First-principles data

PbZrO3 (Amm2), -1.5% biaxial strain in the (100) plane | PET-MAD-S 1.6 (machine-learned potential) | lowest optical phonon at the zone centre (negative if imaginary) -86.51 cm⁻¹
LiNiP2O7 (C2, No. 5), biaxial ε_∥ = -0.8%, (100) plane | HSEsol | calculated band gap 1.58 eV